DFT results

Task: estimate the HSE result for CaAtF (P4/nmm).
Answer: theoretical band gap 3.96 eV